Computed values

r²SCAN molecular dynamics gives one impact of a neutral 25 eV Ar atom on bare amorphous Al2O3 (incident along the normal, aimed at a point 0.1 Å from the highest Al atom, on a line that passes 0.10 Å from Al 0.5 Å below the top and 1.69 Å from O at the top, slab at 0 K, depths below the host's highest atom, negative above it) (remark: one trajectory, not a mean; a learned potential made the glass) a kinetic energy of the substrate at t = 56 fs of 12.61 eV, a kinetic energy of the substrate at t = 81.4 fs of 10.92 eV, a kinetic energy of the substrate at t = 106.4 fs of 9.50 eV, a kinetic energy of the substrate at t = 131.2 fs of 8.86 eV and a kinetic energy of the substrate at t = 174.1 fs of 8.95 eV.
a mean-field microkinetic model on optB88-vdW//rev-vdW-DF2 (worse than guessing on published processes) predicts that thermal atomic layer deposition of CoSi on Co/Si-terminated CoSi(100), first dose [Co(iPr-amd)2], second dose SiH3CH3 (doses: 10 Pa for 2 s then 100 Pa for 10 s, with 5 s purges, iPr-amd: N,N'-diisopropylacetamidinate) (remark: this model missed its lab check; growth from the precursor alone may be false; the precursor already loosens a ligand as it lands; the model has no sink for the precursor's carbon, so any that stays limits growth; no growth of CoSi, with solid Si3N4 favoured; that may be false, as this functional puts deposition too far uphill) has a net Co loading per cycle at T = 100 °C of 0.00 atoms/nm², a net Si loading per cycle at T = 100 °C of 0.00 atoms/nm², a net Co loading per cycle at T = 200 °C of 0.00 atoms/nm² and a net Si loading per cycle at T = 200 °C of 0.0097 atoms/nm².
transition-state theory on rev-vdW-DF2//r²SCAN+rVV10 gives the reaction H2O(g) → OH* + H* (dissociative adsorption; OH goes to the Ga atom and H to the As atom) at a threefold atom at the trench's edge and the dimer atom that it bears (bare Ga and bare As) on clean GaAs(001)-(2×4)β2 (2.55 nm² supercell) (remark: r2SCAN+rVV10 missed its lab check on barriers) a lg(r/s⁻¹) per free surface site, gas → TS, 1 Torr, 400 °C of -1.0, a lg(r/s⁻¹) per free surface site, gas → TS, 1 Torr, 550 °C of -0.3, a lg(r/s⁻¹) per free surface site, gas → TS, 1 Torr, 700 °C of 0.2, a log10 k (s⁻¹) for barrier crossing from the adsorbed state, 400 °C of 4.8, a log10 k (s⁻¹) for barrier crossing from the adsorbed state, 550 °C of 6.3 and a log10 k (s⁻¹) for barrier crossing from the adsorbed state, 700 °C of 7.3.
HSE06 on r²SCAN geometries predicts that an O atom (bonded to 1 In and 3 Zn at 1.91 to 2.32 Å) in amorphous phase of In-Ga-Zn-O with 2:1:2 cation stoichiometry (defect-free, melt-quenched sample 7) (remark: such values missed their lab check; a learned potential made the glass) has a C_Q (e²qQ/h) of ¹⁷O of 1.02 MHz.
r²SCAN+rVV10 gives the reaction Si-CH3 + CH3OH → Si-OCH3 + CH4 of one molecule with one Si-CH3 bond in Si22C22O33H66 supercell representing low-k OSG (SiCOH) with one terminal methyl per Si (in the reacted structure, from one site chosen for its low-lying saddle point, scissile bond 1.85 Å, target Si with a first shell of 2 O and 2 C, leaving C with 3 H and 1 Si at 111°, 111° and 112° to the scissile bond) (remark: the glass is a bond-switching model) a QTAIM charge of the attacked Si center of 3.14 e and a Bader charge of the oxygen from the molecule of -1.39 e.
PBEsol on HSE06 geometries predicts that the Mg_Ga–Mn_Ga complex in alpha-GaN (charge -1, spin 2, about Cs symmetry, nucleus: Ga with 4 N at 1.92 to 1.95 Å, 3.21 Å from the atom with the most spin, mean of 2 alike) has a ⁶⁹Ga quadrupolar coupling constant CQ of -3.81 MHz and a spin density integrated over the atom's Voronoi cell of 0.016 electrons.
rev-vdW-DF2 gives the dissociation of adsorbed Al(CH3)2Cl into adsorbed Al(CH3)Cl and CH3 on the Al-terminated Al3Ti(110) surface precovered with 17.1 aluminum atoms per nm² (supercell area of 1.4 nm²) (remark: the barrier may be too high, as the path starts above the reactants' lowest state) an Al–C distance in the transition state, breaking bond of 2.50 Å, a ν‡ (magnitude of the imaginary frequency, fixed slab) of 92 cm⁻¹, a transition-state net Bader charge of the adsorbate of -0.98 e and an E_ZPE(TS) − E_ZPE(IS) of -0.02 eV.
HSE06 ΔSCF predicts that an O atom (bonded to 2 Si at 1.61 to 1.62 Å with an angle of 138°; 2.2 Å from the defect's centre; 1.8 Å into the amorphous SiO2 from the interface) at a Si dangling bond (backed by two O and one Si) with added Cl (charge 0; 1.8 Å into the amorphous SiO2 from the interface) in a stack of SiO2 on (110) silicon (remark: atoms' shifts narrowly missed their lab check; one small model of the interface) has an O 1s core-electron binding energy shift (ΔCEBE), zeroed at the interior average of the amorphous SiO2 film without the defect of -0.44 eV.
ωB97X-D3(BJ) predicts that the reaction of IrCl3 with SiHCl3 to form Ir(SiCl3)Cl2 and HCl in the gas phase has an Ir–Cl bond distance (reacting bond, first reactant) of 2.18 Å, a MBO of the reacting Ir–Cl bond in reactant 1 of 1.14, a first reactant's Hirshfeld charge on iridium of 0.28 e, a length of the reacting H–Si bond in the second reactant of 1.47 Å and a BO_Mayer(H–Si) of the reacting bond in reactant 2 of 0.94.
harmonic transition-state theory on r²SCAN+rVV10//rev-vdW-DF2 predicts that the reaction Ir(CH2CHCHCH2)(Cp)* → Ir(cyclo[CCHCHCHCH])(CH2CHCHCH2)* + H* on Ir(211) precovered with 7.7 CO per nm² (supercell area of 1.82 nm²) (remark: the same calculation in rev-vdW-DF2 missed its lab check on clean surfaces' barriers; may be too fast, as any rise to the separated fragments isn't counted) has a 200 °C forward rate constant, log10(k/s⁻¹) of 3.3, a 300 °C forward rate constant, log10(k/s⁻¹) of 4.9, a 400 °C forward rate constant, log10(k/s⁻¹) of 6.1 and a log10 of the reactive sticking probability at 300 °C, assuming no blocking by the layer of 0.0.
LAK on r²SCAN geometries predicts that the nearest metal to an H on metal at interstitial H (charge -1) in am-InGaZnO4 (remark: such values missed their lab check; a learned potential made the glass; some sites aren't minima in HSE06; some sites include a lasting rearrangement of the glass; most sites probably have a lower form) has a site-averaged magnitude of the ⁷¹Ga NMR quadrupolar coupling C_Q (18 such Ga sites) of 19.4 MHz, a lowest absolute value of e²qQ/h (C_Q) for ⁷¹Ga among 18 such sites occupied by gallium of 6.7 MHz, a ⁷¹Ga nuclear quadrupole coupling constant C_Q (largest absolute value, 18 sites with Ga in that position) of 37.0 MHz, a SD (1σ) of absolute ⁷¹Ga C_Q values (18 Ga sites) of 9.1 MHz and a mean abs. C_Q(⁷¹Ga), 8 GaO_4H_1 sites of 22.0 MHz.
harmonic transition-state theory on rev-vdW-DF2 predicts that the reaction Ti(CH3)* → Ti* + CH3* on Si/Ti-terminated C54-TiSi2(131) (axes a < b < c) (remark: this method missed its lab check on barriers) has a 200 °C forward rate constant, log10(k/s⁻¹) of 3.9, a 300 °C forward rate constant, log10(k/s⁻¹) of 5.4, a 400 °C forward rate constant, log10(k/s⁻¹) of 6.4 and a log10 kb (s⁻¹ per site, unit coverages) at 300 °C of 9.9.
HISS predicts that a V_O–N pair near the amorphous Al2O3/1L MoS2 heterointerface (within non-crystalline Al2O3, 1.5 Å from interface no. 1) (remark: one site in one model; includes a wider rearrangement of the stack; its depth differs with its charge; not checked against measurements) has a binding energy Eb referenced to an isolated N atom, positive for a bound state, with the defect charge unchanged at +1 of 4.35 eV.
DFT-r2SCAN gives 4H-SiC (P63mc) with a substitutional Be concentration of 1.3×10²¹/cm³ (2.78% of Si lattice sites) (r2SCAN cell dimensions of the dopant-free crystal, periodic neutral dopants, h site 4-fold coordinated by C, local point group 3m, spin-orbit effects excluded) (remark: not checked against measurements; another form is close in energy, and other methods may prefer it; one dopant per cell can't show mixed charge states) a no. of itinerant holes per dopant atom of 2.
r²SCAN+rVV10 gives the reaction O-Ta(NMe2)4* + OH → O-Ta(NMe2)3(OH)* + NMe2 (ligand's substitution by a radical; following O-H* + Ta(NMe2)5 → O-Ta(NMe2)4* + HNMe2; the grafted Ta is bonded to one O of the surface) on alpha-cristobalite SiO2 (101) surface, single silanol coverage 4.9 /nm² (1.63 nm² supercell) (remark: the saddle may be that of another motion) a difference in zero-point energy between the transition state and the separated reactants of 0.07 eV.
r²SCAN+rVV10 predicts that the reaction Se-Se + CH3OH → Se-OCH3 + H-Se of one molecule with one Se-Se bond in GeSe2 in non-crystalline form (representative 2.35 Å Se–Se bond, attacked Se with 1 Se + 1 Ge neighbours, leaving Se with 1 Se + 1 Ge at 97° to the bond) (remark: not checked against measurements; a learned potential made the glass; includes a lasting rearrangement of the glass) has an energy of the pre-reaction complex relative to the gas-phase molecule and the bare glass of -0.44 eV.
PBE0-D3(BJ)/SMD//B3LYP-D4 gives the aqueous cleavage of the Si-O bond of Si(OH)3-OGa(OH)2(H2O) (a cluster model of a silicate of Ga) by HF with H3O⁺ (3 further explicit waters, etchant at 1 mol/L, its parts already together, an alternative to the lowest path found, associative path) (remark: this method missed its lab check; the metal has fewer neighbors than in many solids, so may react far more easily than its film; the metal may hold too few waters; forms with a further bridge, which can be much lower, were left out) a ΔG‡ at 25 °C (maximum rise in G from the reactants or any prior minimum) of 64.9 kJ mol⁻¹.
RPBE-D3//r²SCAN+rVV10 predicts that PH3 adsorbed on fluorinated MgO(111), with 13.1 bridging F per nm² (coverage 1.09 per nm², intact) (remark: not checked against measurements) has a binding energy to the surface (negative if bound) of -0.19 eV.
HSE06 on r²SCAN geometries gives an O atom (bonded to 3 In and 1 Zn at 2.03 to 2.34 Å) in amorphous In-Ga-Zn oxide (In:Ga:Zn = 5:1:6) (defect-free, quenched sample 5) (remark: such values missed their lab check; a learned potential made the glass) a C_Q (e²qQ/h) of ¹⁷O of -3.54 MHz.
DFT-HSE06 predicts that interstitial O near the interface of amorphous HfO2 on amorphous InGaZnO4 (1.1 Å into the amorphous HfO2 from interface 2, bonded to 1 Hf + 1 O + 1 Zn at charge +2, bonded to 3 Hf at charge -2) (remark: one site in one model) has a net spin moment of the cell at charge -1 of 1 μ_B, a nearest-neighbor distance of the O atom, to Hf, charge state -1 of 2.037 Å, an atomic charge of O in the intrinsic atomic orbital basis, charge state -1 of -0.53 e and a Hirshfeld spin moment of the O atom carrying the most spin, charge state -1 of 0.62 μ_B.
DFT-r2SCAN predicts that an extra Bi atom in amorphous Ru70Ta30 (relaxed from the largest voids, mean over sites) (remark: a learned potential made the glass) has a QTAIM charge of Bi at the equilibrium position of 0.02 e, a VB(Bi), relaxed site of 19.4 Å3, a magnetic moment of Bi at rest (not at a saddle point) of 0 μ_B and a shortest interatomic distance from Bi after relaxation of 2.64 Å.
PBEsol ΔSCF on r²SCAN+rVV10 geometries predicts that a Si atom (in C3H9Si; bonded to 3 C, and to O of the surface) of reacted SiMe3Cl (split into C3H9Si (on O) and Cl (on Y)) on hydroxylated cubic bixbyite Y2O3(111) (3.1 bridging OH/nm²) (surface coverage 0.52 nm⁻²) (remark: its lab check passed, but had no case like this; other products may be lower) has a Si 2p3/2 BE (vs. E_vac of the adsorbate-free surface, one-point calibration to experiment) of 104.61 eV.
r²SCAN+rVV10 gives isolated Al_ad on Cu(100) (biaxial tension, ε = 1.5%) (remark: this method missed its lab check on metal adatoms) an Eb of the adatom relative to the free atom (negative = bound) of -3.813 eV.
LAK ΔSCF on r²SCAN geometries gives an In atom (with a share of the trapped electrons; neighbours O at 2.10, 2.21, 2.24, 2.29 and 2.37 Å; nearest metal Ga at 3.10 Å; 2.06 Å from the defect) at an O vacancy (charge 0; the missing O was bonded to 2 In and 1 Ga; nearest metals In at 1.9 Å, In at 2.1 Å, Ga at 2.2 Å, In at 3.6 Å and In at 3.6 Å) in amorphous indium gallium oxide with an atomic In:Ga ratio of 2:1 (remark: not checked against measurements; a learned potential made the glass; it may ionize in a larger cell) an In 3d core-level shift (CLS) from the mean In binding energy in the pristine film of -0.21 eV.